Relaxed structures from a DFT study of these cases:
- an O vacancy with added S near the interface of amorphous SiO2 on amorphous InGaZnO4
- an O vacancy near the interface of amorphous SiO2 on amorphous InGaZnO4

They can include metastable forms and reference structures, such as a clean host or a free molecule. Learned potentials proposed many of the starting structures, and made any amorphous part.

A periodic cell (Ga20In20O149SSi35Zn20, charge +1, net moment 1 μB), relaxed in HSE06:
245
Lattice="11 0 0 0 11 0 0 0 26.3236" pbc="T T T"
Si 9.336 10.094 0.06
O 4.744 10.321 0.135
O 7.645 9.991 0.206
O 9.808 0.559 0.359
O 6.744 1.908 0.42
Zn 8.883 2.148 0.466
Zn 0.489 5.818 0.504
O 1.592 7.501 0.512
O 4.678 3.768 0.568
Ga 6.292 0.172 0.747
O 2.163 2.512 0.696
O 2.094 10.438 0.809
In 5.446 5.807 0.936
O 9.588 6.062 0.939
O 6.704 7.463 1.103
O 10.054 9.075 1.125
In 8.693 7.617 1.824
Zn 3.036 3.871 1.938
Ga 0.94 8.776 1.867
O 9.107 3.257 2.034
O 1.094 4.768 2.144
In 1.892 1.029 2.167
O 6.075 10.867 2.539
O 4.32 5.411 2.67
Zn 4.606 9.422 2.675
Ga 10.708 3.662 2.785
O 2.672 8.492 2.836
O 10.945 7.545 3.071
O 0.732 10.299 3.134
Zn 7.857 2.549 3.231
O 5.999 2.859 3.216
O 0.443 2.06 3.284
O 3.511 10.937 3.327
O 3.142 2.506 3.395
O 8.185 8.639 3.549
Zn 3.625 6.995 3.686
Ga 5.571 4.541 3.811
O 7.026 5.662 3.78
Zn 0.825 5.965 3.791
Zn 7.492 10.389 3.857
In 5 1.234 3.995
O 8.527 1.007 4.236
O 5.089 8.223 4.192
Ga 2.235 9.876 4.155
O 10.307 4.644 4.372
In 10.646 0.652 4.599
Zn 6.813 7.478 4.621
In 9.92 8.209 4.756
O 2.37 6.227 4.942
Ga 2.519 2.196 5.128
In 8.409 5.118 5.309
O 6.121 10.678 5.273
O 1.705 0.546 5.401
O 4.756 4.634 5.451
O 7.253 3.417 5.6
O 2.638 9.054 5.721
O 10.332 9.931 5.706
O 8.438 7.121 5.766
O 4.194 1.784 5.867
O 1.805 3.64 6.007
Zn 4.923 9.172 6.014
O 0.163 7.119 6.137
O 10.258 1.996 6.234
Zn 10.896 3.828 6.164
Ga 3.09 4.981 6.235
In 8.163 1.723 6.299
Ga 1.906 7.56 6.505
Ga 5.606 3.663 6.826
O 6.009 7.764 6.966
O 9.491 4.877 7.195
In 2.015 10.539 7.297
S 7.552 10.589 7.339
O 3.079 6.446 7.423
O 6.069 2.015 7.607
Ga 10.124 6.614 7.581
Zn 9.952 9.814 7.592
O 4.204 10.164 7.578
Ga 4.529 0.99 7.651
O 3.87 3.997 7.769
O 6.534 4.969 7.816
Ga 7.409 8.338 7.957
Zn 5.13 6.424 8.131
O 1.572 8.639 8.199
O 2.78 1.32 8.287
Zn 10.527 1.774 8.282
O 8.6 2.321 8.343
O 9.214 8.08 8.252
O 0.246 10.991 8.375
Ga 2.552 3.099 8.665
Ga 7.92 4.058 8.67
O 0.423 6.134 8.824
O 0.701 3.287 8.857
Ga 6.894 1.354 9.294
In 2.267 7.021 9.462
O 5.106 0.645 9.643
O 4.37 7.572 9.553
Ga 10.794 4.668 9.719
O 6.879 8.841 9.668
In 4.811 9.561 9.692
O 8.955 4.97 9.902
O 6.833 3.134 9.98
Zn 0.935 9.638 10.01
O 3.35 3.061 10.405
O 7.726 0.575 10.749
Zn 5.176 3.87 10.653
O 3.252 5.691 10.742
O 2.895 10.082 10.706
O 6.129 5.705 10.775
O 10.307 10.284 10.83
In 3.177 1.073 10.985
In 8.366 9.532 10.959
O 1.353 8.023 11.165
Ga 7.907 5.729 11.321
O 9.791 2.445 11.414
O 0.468 4.939 11.399
Ga 4.697 6.686 11.381
Zn 2.311 4.268 11.599
O 8.885 7.228 11.717
Ga 10.606 0.834 11.823
In 7.783 2.44 11.846
O 1.306 1.538 11.938
O 4.752 8.44 12.096
O 5.69 2.504 12.253
In 0.187 6.866 12.436
Zn 10.429 3.827 12.649
O 7.75 4.448 12.649
In 2.711 8.878 12.768
O 7.587 9.448 12.889
O 3.61 1.147 13.062
O 4.572 5.607 13.148
O 9.946 0.007 13.4
O 2.213 6.822 13.446
Si 5.125 1.544 13.495
O 2.422 4.132 13.525
Ga 5.765 9.164 13.548
O 5.937 0.14 13.587
Zn 8.518 7.846 13.601
O 10.221 5.496 13.697
O 10.407 8.36 13.709
O 1.383 10.11 13.765
Zn 7.92 0.113 13.897
In 1.885 2.027 13.984
O 8.231 2.018 14.049
In 6.081 4.239 13.969
Si 3.123 5.563 13.961
O 10.844 2.651 14.134
Si 10.849 9.852 14.15
O 6.668 7.739 14.47
O 4.105 9.205 14.528
O 5.22 2.542 14.727
Si 9.477 2.508 14.998
Si 9.771 5.423 15.244
O 9.094 3.989 15.548
O 3.42 5.623 15.542
O 8.683 6.625 15.484
O 6.393 5.302 15.613
Si 7.038 6.732 15.701
O 10.366 10.001 15.706
O 2.142 1.957 15.947
Si 4.084 9.666 16.098
O 9.756 1.52 16.235
O 0.07 5.639 16.154
O 5.407 10.581 16.267
O 2.768 10.474 16.528
O 7.909 10.768 16.452
Si 9.522 10.982 16.668
Si 2.484 0.965 17.136
O 4.408 3.714 17.08
Si 3.609 5.095 17.061
O 6.695 7.398 17.121
O 4.268 8.434 17.107
Si 6.521 0.169 17.253
O 6.316 1.763 17.418
O 2.115 4.935 17.683
Si 0.6 5.491 17.659
Si 5.284 7.48 17.916
O 3.792 1.391 18.011
Si 4.964 2.501 17.961
O 4.482 6.09 17.998
O 1.269 0.899 18.196
O 9.929 10.731 18.195
O 0.563 6.982 18.293
O 10.6 4.525 18.485
O 6.479 10.499 18.723
Si 10.936 0.686 19.046
O 10.099 2.047 19.279
O 5.345 3.063 19.436
O 5.733 8.064 19.365
O 2.592 8.105 19.602
Si 1.15 7.377 19.73
Si 10.353 3.557 19.75
Si 5.863 9.598 19.908
O 4.335 9.961 20.319
O 0.3 0.024 20.46
O 3.13 4.012 20.464
O 0.165 8.394 20.506
O 1.345 6.029 20.584
O 0.663 3.516 20.681
Si 4.71 3.841 20.68
O 9.105 4.088 20.656
O 5.285 5.348 20.863
Si 3.331 8.821 20.858
Si 1.776 4.575 21.104
Si 0.62 9.718 21.333
O 6.708 9.78 21.262
O 4.051 7.652 21.734
O 2.187 9.57 21.718
O 4.974 3.01 22.038
Si 5.02 6.402 22.055
Si 8.827 3.957 22.239
O 6.473 6.97 22.425
O 7.556 3.019 22.523
O 1.917 4.721 22.702
O 10.835 9.817 22.72
O 8.899 8.038 22.799
Si 6.755 10.372 22.78
O 6.078 0.833 22.884
O 10.18 3.433 22.948
Si 6.126 2.429 22.995
O 8.544 5.406 22.963
O 8.339 10.607 23.07
Si 7.868 6.871 23.182
O 4.379 5.562 23.313
Si 9.429 9.467 23.375
Si 2.94 5.055 23.888
O 6.104 9.392 23.867
O 5.813 2.886 24.523
Si 10.594 3.462 24.51
O 2.404 6.333 24.748
O 0.752 2.37 24.785
O 2.997 3.687 24.774
O 7.614 6.909 24.795
O 9.652 9.391 24.965
O 2.994 0.914 25.126
O 10.916 4.944 25.12
O 2.879 9.087 25.088
O 9.148 3.203 25.241
Si 2.256 2.368 25.402
In 8.726 5.272 25.609
In 6.24 8.434 25.618
Si 2.798 7.575 25.712
Si 3.163 10.479 25.908
Si 5.976 3.225 26.088
O 4.349 7.285 26.2
O 6.908 4.556 26.32

A periodic cell (Ga20In20O150Si35Zn20), relaxed in r2SCAN:
245
Lattice="11 0 0 0 11 0 0 0 26.3236" pbc="T T T"
Si 9.422 10.118 0.092
O 7.743 10.027 0.217
O 6.75 1.841 0.32
O 4.665 10.241 0.34
Zn 0.559 5.67 0.484
O 1.658 7.351 0.532
O 4.62 3.625 0.61
Ga 6.297 0.13 0.737
O 9.926 0.567 0.653
Zn 8.766 2.158 0.709
O 1.971 2.392 0.739
O 1.872 10.3 0.732
O 9.669 5.936 0.925
In 5.466 5.715 0.952
O 10.184 9.001 0.991
O 6.816 7.354 1.142
In 0.875 0.838 1.726
In 8.88 7.525 1.838
Ga 1.011 8.678 1.863
Zn 2.873 3.741 2.044
O 9.052 3.291 2.194
O 1.082 4.742 2.171
O 6.148 0.007 2.539
Zn 4.559 9.543 2.593
O 4.349 5.446 2.656
O 2.659 8.595 2.76
Ga 10.672 3.717 2.91
O 10.91 7.537 3.042
O 3.51 0.085 3.15
O 6.154 3.057 3.091
O 0.389 2.064 3.292
O 8.375 8.815 3.35
O 0.623 10.254 3.254
Zn 3.571 7.066 3.524
In 4.907 1.517 3.613
Zn 7.968 2.757 3.704
O 3.248 2.883 3.703
Zn 7.656 10.566 3.713
Ga 5.647 4.675 3.784
O 7.167 5.748 3.846
Zn 0.767 6.01 3.876
O 5.111 8.193 3.904
Zn 6.906 7.681 4.156
Ga 2.311 10.134 4.159
O 8.627 1.043 4.408
O 10.366 4.71 4.489
In 10.073 8.555 4.727
O 2.421 6.204 4.808
In 10.799 0.761 4.869
O 6.4 10.045 5.157
Ga 2.777 2.199 5.371
O 1.881 0.579 5.498
O 4.947 4.702 5.485
O 2.874 9.011 5.495
O 7.57 3.395 5.563
In 8.39 5.328 5.593
O 8.349 7.487 5.643
O 4.584 1.758 5.706
Zn 4.843 9.01 5.89
O 0.243 7.266 6.026
O 10.175 10.131 5.987
Ga 3.258 5.139 6.09
Zn 0.056 3.993 6.292
O 10.405 2.173 6.355
O 2.107 3.683 6.356
Ga 2.017 7.7 6.433
O 7.2 10.344 6.369
In 8.325 1.423 6.566
Ga 5.926 3.694 6.739
Ga 7.745 8.626 7.031
O 9.745 5.195 7.24
O 3.212 6.53 7.296
O 6.019 8.018 7.296
O 4.411 10.234 7.425
Ga 4.911 1.012 7.482
O 6.436 2.055 7.493
O 6.911 5.092 7.58
Ga 10.338 6.955 7.641
In 2.31 10.656 7.852
O 3.183 1.619 7.984
O 4.387 4.225 8.045
O 1.612 8.694 7.992
Zn 5.146 6.446 8.168
O 9.184 8.31 8.154
O 8.298 0.084 8.288
Zn 10.758 2.02 8.372
Zn 10.023 10.131 8.405
O 8.885 2.558 8.483
Ga 2.736 3.321 8.505
O 0.51 0.319 8.635
Ga 8.065 4.168 8.707
O 0.884 3.602 8.816
O 0.428 6.496 9.038
In 5.557 9.418 9.158
O 5.554 0.613 9.422
Ga 7.376 1.331 9.367
In 2.261 7.497 9.585
O 4.402 7.743 9.572
Ga 10.855 4.882 9.717
O 6.881 3.205 9.936
Zn 5.149 4.093 9.978
O 8.99 5.127 9.961
O 2.939 10.441 9.995
O 3.41 3.118 10.329
O 3.118 5.875 10.646
O 6.05 5.853 10.579
O 10.052 10.114 10.565
In 3.906 1.098 10.744
In 8.06 9.305 10.665
Zn 1.097 10.309 10.677
O 7.99 0.711 11.12
Ga 7.793 5.785 11.286
Ga 4.591 6.768 11.337
O 0.504 5.027 11.412
O 1.385 8.358 11.402
O 9.724 2.662 11.482
Zn 2.397 4.317 11.505
Ga 10.017 0.794 11.563
O 8.814 7.245 11.697
O 0.897 0.962 11.777
In 7.666 2.708 11.925
O 5.576 2.006 12.046
O 4.505 8.366 12.309
In 0.043 6.901 12.352
Zn 10.723 3.781 12.738
O 7.377 4.636 12.685
O 7.311 9.338 12.694
O 3.478 0.878 12.885
O 4.324 5.588 13.103
In 2.574 8.711 13.181
O 9.723 10.893 13.284
Zn 7.717 0.13 13.363
Si 4.958 1.369 13.438
O 2.186 4.061 13.416
Zn 8.365 7.91 13.541
O 1.935 6.738 13.59
Ga 5.623 9.101 13.635
O 10.105 5.449 13.66
O 10.269 8.298 13.729
O 5.768 0.004 13.835
In 1.567 1.347 13.757
Si 2.876 5.444 13.94
O 8.07 1.98 13.971
In 5.77 4.316 14.016
O 1.186 10.119 13.978
Si 10.594 9.822 14.148
O 10.757 2.468 14.181
O 5.017 2.521 14.535
O 6.64 7.77 14.568
O 3.954 9.079 14.757
Si 9.318 2.409 14.942
Si 9.667 5.342 15.208
O 8.97 3.908 15.477
O 3.297 5.501 15.512
O 2.259 1.677 15.638
O 8.609 6.539 15.57
O 6.241 5.319 15.663
O 10.078 9.938 15.682
Si 6.981 6.708 15.769
O 10.979 5.477 16.143
O 9.459 1.441 16.23
Si 3.908 9.551 16.318
O 5.194 10.496 16.483
O 7.723 10.582 16.714
Si 9.303 10.908 16.703
O 2.565 10.314 16.763
Si 2.366 0.925 17.027
O 4.35 3.617 16.98
Si 3.527 4.987 17.029
O 6.601 7.351 17.205
O 4.109 8.306 17.306
Si 6.355 0.064 17.418
O 6.188 1.672 17.493
Si 0.518 5.327 17.641
O 2.043 4.789 17.677
O 1.052 1.158 17.95
Si 4.828 2.439 17.949
O 3.608 1.384 17.997
O 4.414 5.934 18.02
Si 5.194 7.347 18.011
O 9.903 10.665 18.18
O 0.479 6.812 18.305
O 10.549 4.352 18.506
O 6.27 10.458 18.923
Si 10.912 0.665 18.953
O 9.99 1.913 19.423
O 5.183 3.064 19.409
O 5.633 7.923 19.477
O 2.488 7.843 19.726
Si 10.306 3.437 19.81
Si 0.98 7.241 19.763
Si 5.694 9.46 20.036
O 0.572 10.935 20.232
O 0.011 8.361 20.414
O 4.154 9.781 20.436
O 3.064 4.212 20.452
O 0.641 3.385 20.726
Si 4.617 3.858 20.669
O 9.071 4.025 20.708
O 1.008 5.945 20.729
O 5.351 5.289 20.939
Si 3.194 8.604 20.974
Si 1.662 4.538 21.156
Si 0.545 9.671 21.219
O 6.526 9.607 21.41
O 2.015 9.32 21.819
O 3.981 7.495 21.872
O 4.808 2.954 22.002
Si 5.026 6.297 22.162
Si 8.742 3.899 22.28
O 7.399 3.045 22.546
O 10.621 10.001 22.478
O 6.445 6.933 22.585
O 5.915 0.796 22.831
O 1.883 4.602 22.751
O 8.876 8.08 22.896
Si 6.593 10.332 22.865
Si 5.967 2.394 22.97
O 10.045 3.279 23.012
O 8.559 5.382 22.991
O 8.168 10.629 23.119
Si 7.896 6.852 23.256
Si 9.359 9.581 23.345
O 4.391 5.391 23.379
Si 2.917 4.945 23.926
O 5.983 9.438 24.055
O 5.638 2.798 24.505
Si 10.551 3.293 24.553
O 2.406 6.268 24.726
O 0.726 2.193 24.757
O 2.926 3.603 24.852
O 7.712 6.881 24.875
O 9.783 9.704 24.9
O 10.924 4.783 25.114
O 2.921 9.002 25.134
O 3 0.833 25.218
O 9.152 3.028 25.375
Si 2.205 2.269 25.453
In 8.73 5.144 25.648
Si 2.843 7.473 25.721
In 6.295 8.333 25.701
Si 3.115 10.387 25.992
Si 5.889 3.139 26.061
O 6.836 4.481 26.208
O 4.409 7.178 26.164
